- single Ir atom on freestanding pristine monolayer WS2 in the 1H phase: HSE06+rVV10 on r²SCAN+rVV10 geometries (remark: not checked against measurements) barrier to pass through the sheet from where it lands 3.54 eV
- single Br atom on a freestanding 1H-WS2 monolayer with one S vacancy in the top surface: RPBE-D3(0) on r²SCAN+rVV10 geometries (remark: r2SCAN+rVV10 missed the one such barrier measured; bonds of the sheet break open; the atom probably desorbs more easily than it passes; partly strain, at r2SCAN+rVV10's lattice constant) barrier to pass through the sheet from where it lands (from above) 8.50 eV, barrier to pass through the sheet from where it lands (from below) 7.31 eV
- single Pd atom on freestanding pristine monolayer 1T-PtS2: r²SCAN+rVV10 (remark: not checked against measurements) barrier to pass through the sheet from where it lands 3.52 eV
- one Bi atom on an unsupported 1H-MoS2 monolayer in which a single Mo is replaced with Nb: HSE06+rVV10 on r²SCAN+rVV10 geometries (remark: not checked against measurements; assumes that the spin changes freely) barrier to pass through the sheet from where it lands 8.03 eV
- single Ta atom on freestanding monolayer 1H-MoTe2 with a V_Mo defect: HSE06+rVV10 on r²SCAN+rVV10 geometries (remark: not checked against measurements; a trap on the path costs more to leave; leaving the opening costs more) barrier to pass through the sheet from where it lands 0.01 eV
- one V atom on free-standing pristine monolayer InSe: RPBE on r²SCAN+rVV10 geometries (remark: not checked against measurements; a trap on the path costs more to leave; the highest hop lies on one face, not in the crossing) barrier to pass through the sheet from where it lands 0.17 eV
- Zn adatom on a free-standing 1H-WSe2 monolayer with two neighbouring V_Se2 column vacancies, top and bottom Se missing in each: rev-vdW-DF2 on r²SCAN+rVV10 geometries (remark: not checked against measurements) barrier to pass through the sheet from where it lands 1.13 eV
- one K atom on free-standing monolayer 1T-ZrS2 with one S vacancy in the upper face: HSE06+rVV10 on r²SCAN+rVV10 geometries (remark: not checked against measurements) barrier to pass through the sheet from where it lands (from above) 3.62 eV, barrier to pass through the sheet from where it lands (from below) 3.82 eV, barrier to pass through the sheet from its deepest site 3.86 eV
- one Al adatom on free-standing graphene with an isolated C vacancy at a biaxial tensile strain of 4%: r²SCAN+rVV10 (remark: not checked against measurements; leaving the opening costs more) barrier to pass through the sheet from where it lands 0.04 eV
- one Li atom on free-standing monolayer h-BN with a six-atom hole (one ring) whose 6 rim atoms each carry one H: rev-vdW-DF2 on r²SCAN+rVV10 geometries (remark: not checked against measurements) barrier to pass through the sheet from where it lands 0.47 eV
- one Ru atom adsorbed on 6% biaxially tensile-strained free-standing pristine monolayer 1H-WSe2: rev-vdW-DF2 on r²SCAN+rVV10 geometries (remark: not checked against measurements; a trap on the path costs more to leave) barrier to pass through the sheet from where it lands 0.06 eV
- one Pd atom on a perfect InSe monolayer without a substrate: RPBE on r²SCAN+rVV10 geometries (remark: not checked against measurements; a trap on the path costs more to leave) barrier to pass through the sheet from where it lands 0.40 eV
- one Hf atom on a free-standing 1H-WS2 monolayer with a top-bottom S vacancy pair at the closest possible separation: r²SCAN+rVV10 (remark: not checked against measurements) barrier to pass through the sheet from where it lands 5.26 eV
- single-atom Cs on a suspended graphene monolayer with a 21.8° misorientation tilt grain boundary built from pentagons and heptagons: rev-vdW-DF2 on r²SCAN+rVV10 geometries (remark: not checked against measurements; assumes that the spin changes freely) barrier to pass through the sheet from where it lands 15.44 eV
- single Zn atom on freestanding graphene with a divacancy reconstructed into three pentagons and three heptagons: RPBE on r²SCAN+rVV10 geometries (remark: not checked against measurements) barrier to pass through the sheet from where it lands 5.69 eV
- one Rh atom on free-standing pristine monolayer h-BN, at 2% biaxial tension: RPBE on r²SCAN+rVV10 geometries (remark: not checked against measurements) barrier to pass through the sheet from where it lands 5.63 eV
- one Au atom on free-standing monolayer h-BN with a four-atom hole (one B and its three neighbours): r²SCAN+rVV10 (remark: not checked against measurements; leaving the opening costs more) barrier to pass through the sheet from where it lands 0.12 eV
- one Cr atom on free-standing pristine monolayer InSe: HSE06+rVV10 on r²SCAN+rVV10 geometries (remark: not checked against measurements; the top is a crossing of two electronic states) barrier to pass through the sheet from where it lands 0.69 eV, barrier to pass through the sheet from its deepest site 0.86 eV
- one Al atom on free-standing pristine monolayer 1H-MoS2: rev-vdW-DF2 on r²SCAN+rVV10 geometries (remark: not checked against measurements) barrier to pass through the sheet from where it lands 3.80 eV
- one Ni atom adsorbed on 4% biaxially tensile-strained free-standing pristine monolayer 1H-MoS2: RPBE on r²SCAN+rVV10 geometries (remark: not checked against measurements) barrier to pass through the sheet from where it lands 2.31 eV
- one Ti atom on free-standing monolayer 1T-PtS2 with two S vacancies, one in each face and as close as they can be: r²SCAN+rVV10 (remark: not checked against measurements; may not be converged; the empty opening is metastable; a trap on the path costs more to leave) barrier to pass through the sheet from where it lands 0.34 eV
- single K atom on freestanding monolayer 1H-MoS2 with a V_Mo defect: r²SCAN+rVV10 (remark: not checked against measurements) barrier to pass through the sheet from where it lands 2.76 eV
- one Pt atom on free-standing single-layer h-BN with a tetravacancy (one N and its three neighbours) where O replaces each of the 6 rim atoms: RPBE on r²SCAN+rVV10 geometries (remark: not checked against measurements) barrier to pass through the sheet from where it lands 1.17 eV
- Li adatom on freestanding 1H-MoS2 (monolayer) with a triple S-column vacancy around one ring: RPBE on r²SCAN+rVV10 geometries (remark: not checked against measurements) barrier to pass through the sheet from where it lands 2.73 eV